We ran DFT (PBEsol) on NbBiSr2O6 in Pmm2 (constrained to the Ba2BiNbO6 lattice) and found that its theoretical smallest direct gap is 2.115 eV.